We ran PBEsol on HSE06 geometries on Al on Hf's site next to La on Zr's site in HfZrO4 (Pc) (polar orthorhombic phase, Hf and Zr in alternate (001) planes, charge -1, spin 1/2, about C1 symmetry, nucleus: O with 2 Zr at 2.04 to 2.17 Å and 1 Hf at 2.13 Å, 4.57 Å from the atom with the most spin) (remark: this charge is never the stable one) and found that its ¹⁷O isotropic hyperfine coupling constant is -4.71 MHz, its ¹⁷O dipolar hyperfine coupling T (A∥ = a_iso + 2T) is -8.22 MHz, its ¹⁷O quadrupolar coupling constant CQ is 0.78 MHz and its net spin within the atom's Voronoi cell is 0.052 electrons.

We ran HSE06 hybrid DFT on Hf on Si's site next to interstitial Na in alpha-quartz SiO2 (P3221) (charge 0, spin 1/2, about C1 symmetry, nucleus: O with 1 Si at 1.60 Å and 1 Hf at 1.95 Å, 1.95 Å from the atom with the most spin) (remark: this charge is never the stable one) and found that its ¹⁷O isotropic hyperfine coupling constant is -8.95 MHz, its ¹⁷O dipolar hyperfine coupling T (A∥ = a_iso + 2T) is -2.14 MHz, its ¹⁷O quadrupolar coupling constant CQ is -2.64 MHz, its quadrupolar asymmetry parameter ηQ is 0.19, its net spin within the atom's Voronoi cell is 0.050 electrons and its integrated s spin density inside the atomic PAW sphere is 0.001 electrons.

We ran PBEsol on HSE06 geometries on a sodium atom occupying a zinc lattice site complexed with an oxygen vacancy in wurtzite OZn (charge 0, spin 1/2, about Cs symmetry, nucleus: O with 4 Zn at 1.94 to 2.00 Å, 1.94 Å from the atom with the most spin, mean of 2 alike) (remark: this charge is never the stable one) and found that its ¹⁷O isotropic hyperfine coupling constant is -16.3 MHz, its ¹⁷O dipolar hyperfine coupling T (A∥ = a_iso + 2T) is -3.15 MHz, its ¹⁷O quadrupolar coupling constant CQ is -1.04 MHz and its net spin within the atom's Voronoi cell is 0.023 electrons.

When a rhodium atom occupying a gallium lattice site in monoclinic Ga2O3 (charge +1, spin 1/2, on the Ga site with 6 O at a mean 2.00 Å, about Cs symmetry, nucleus: O with 2 Ga at 1.86 to 1.98 Å and 1 Rh at 1.97 Å, 1.97 Å from the atom with the most spin, mean of 2 alike) is calculated with HSE06 hybrid DFT, the ¹⁷O isotropic hyperfine coupling constant is -5.99 MHz, the ¹⁷O dipolar hyperfine coupling T (A∥ = a_iso + 2T) is -8.26 MHz, the ¹⁷O quadrupolar coupling constant CQ is 6.04 MHz, the quadrupolar asymmetry parameter ηQ is 0.77, the net spin within the atom's Voronoi cell is 0.038 electrons and the integrated s spin density inside the atomic PAW sphere is 0.001 electrons.

When a silicon atom occupying a hafnium lattice site complexed with interstitial nitrogen in monoclinic HfO2 (#14) (charge +2, spin 1/2, about C1 symmetry, nucleus: O with 3 Hf at 2.05 to 2.13 Å, 2.51 Å from the atom with the most spin) is calculated with HSE06 hybrid DFT, the ¹⁷O isotropic hyperfine coupling constant is -5.05 MHz, the ¹⁷O dipolar hyperfine coupling T (A∥ = a_iso + 2T) is -2.09 MHz, the net spin within the atom's Voronoi cell is 0.012 electrons, the integrated s spin density inside the atomic PAW sphere is 0.001 electrons and the integrated p spin density inside the atomic PAW sphere is 0.008 electrons.

When interstitial Pt in α-Al2O3 (R-3c) (charge +1, spin 1/2, about C1 symmetry, nucleus: O with 3 Al at 1.84 to 2.06 Å and 1 Pt at 2.05 Å, 2.05 Å from the atom with the most spin) is calculated with r2SCAN on HSE06 geometries (remark: in a test radical the isotropic part was over 25% off the all-electron value), the ¹⁷O isotropic hyperfine coupling constant is -47.2 MHz and the ¹⁷O dipolar hyperfine coupling T (A∥ = a_iso + 2T) is -17.3 MHz.

When a scandium atom occupying a zirconium lattice site complexed with interstitial hydrogen in m-O2Zr (charge +1, spin 1/2, about C1 symmetry, nucleus: O with 1 H at 1.85 Å, 2 Zr at 2.07 to 2.20 Å and 1 Sc at 2.11 Å, 2.68 Å from the atom with the most spin) is calculated with PBEsol on HSE06 geometries (remark: a lower, rearranged state exists), the ¹⁷O isotropic hyperfine coupling constant is -10.7 MHz, the ¹⁷O dipolar hyperfine coupling T (A∥ = a_iso + 2T) is -17.5 MHz, the ¹⁷O quadrupolar coupling constant CQ is -1.56 MHz and the net spin within the atom's Voronoi cell is 0.115 electrons.

When an yttrium atom occupying a lanthanum lattice site in A-La2O3 (charge -1, spin 1/2, about Cs symmetry, nucleus: O with 1 Y at 2.28 Å and 3 La at 2.30 to 2.35 Å, 4.57 Å from the atom with the most spin) is calculated with r2SCAN on HSE06 geometries (remark: the defect's images may have set the spin's place; in a test radical the isotropic part was over 25% off the all-electron value), the ¹⁷O isotropic hyperfine coupling constant is -3.91 MHz and the ¹⁷O dipolar hyperfine coupling T (A∥ = a_iso + 2T) is -3.52 MHz.

When an yttrium vacancy complexed with interstitial hydrogen in C-type O3Y2 (charge -1, spin 1/2, on the Y site with 6 O at a mean 2.28 Å, about C1 symmetry, nucleus: O with 3 Y at 2.29 to 2.39 Å, with the most spin) is calculated with r2SCAN on HSE06 geometries (remark: this charge is never the stable one; in a test radical the isotropic part was over 25% off the all-electron value), the ¹⁷O isotropic hyperfine coupling constant is -87.2 MHz and the ¹⁷O dipolar hyperfine coupling T (A∥ = a_iso + 2T) is -115 MHz.

We ran DD-PBE0 on HSE06 geometries on a gallium atom occupying a magnesium lattice site complexed with an oxygen vacancy in B1 MgO (charge 0, spin 1/2, about C4v symmetry, nucleus: O with 5 Mg at 2.03 to 2.11 Å and 1 Ga at 2.23 Å, 2.23 Å from the atom with the most spin, mean of 4 alike) and found that its ¹⁷O isotropic hyperfine coupling constant is -55.2 MHz, its ¹⁷O dipolar hyperfine coupling T (A∥ = a_iso + 2T) is -6.65 MHz, its ¹⁷O quadrupolar coupling constant CQ is -0.38 MHz and its net spin within the atom's Voronoi cell is 0.041 electrons.

We ran PBEsol on HSE06 geometries on an aluminum atom occupying a titanium lattice site complexed with a fluorine atom occupying an oxygen lattice site in rutile (O2Ti) (charge +1, spin 1/2, about C1 symmetry, nucleus: O with 2 Ti at 1.87 to 2.03 Å and 1 Al at 1.93 Å, 2.66 Å from the atom with the most spin) and found that its ¹⁷O isotropic hyperfine coupling constant is -2.80 MHz, its ¹⁷O dipolar hyperfine coupling T (A∥ = a_iso + 2T) is -6.61 MHz, its ¹⁷O quadrupolar coupling constant CQ is -1.55 MHz and its net spin within the atom's Voronoi cell is 0.041 electrons.

We ran PBEsol on HSE06 geometries on a lanthanum atom occupying a zirconium lattice site complexed with an oxygen vacancy in zircon (O4SiZr) (charge +2, spin 1/2, about C1 symmetry, nucleus: O with 1 Si at 1.60 Å, 1 Zr at 2.15 Å and 1 La at 2.44 Å, 2.43 Å from the atom with the most spin) (remark: the defect's images may have set the spin's place) and found that its ¹⁷O isotropic hyperfine coupling constant is -2.94 MHz, its ¹⁷O dipolar hyperfine coupling T (A∥ = a_iso + 2T) is -17.7 MHz, its ¹⁷O quadrupolar coupling constant CQ is 3.40 MHz and its net spin within the atom's Voronoi cell is 0.107 electrons.

We ran r2SCAN on HSE06 geometries on interstitial H next to interstitial H in alpha-quartz GeO2 (P3121) (charge +1, spin 1/2, about C1 symmetry, nucleus: O with 1 H at 0.98 Å and 2 Ge at 1.85 to 1.99 Å, 1.99 Å from the atom with the most spin) (remark: this charge is never the stable one; in a test radical the isotropic part was over 25% off the all-electron value) and found that its ¹⁷O isotropic hyperfine coupling constant is -43.2 MHz and its ¹⁷O dipolar hyperfine coupling T (A∥ = a_iso + 2T) is -3.93 MHz.

We ran DD-PBE0 on HSE06 geometries on a nitrogen atom occupying an oxygen lattice site complexed with a silicon-on-hafnium antisite defect in tetragonal HfO4Si (#141) (charge 0, spin 1/2, about Cs symmetry, nucleus: O with 2 Si at 1.66 to 1.80 Å and 1 Hf at 2.48 Å, 2.64 Å from the atom with the most spin, mean of 2 alike) and found that its ¹⁷O isotropic hyperfine coupling constant is -7.82 MHz, its ¹⁷O dipolar hyperfine coupling T (A∥ = a_iso + 2T) is -3.27 MHz, its ¹⁷O quadrupolar coupling constant CQ is -5.92 MHz and its net spin within the atom's Voronoi cell is 0.017 electrons.